Calculated properties

HSE06 hybrid DFT gives MgMoN2 (P63/mmc) a calculated energy band gap of 1.4 eV.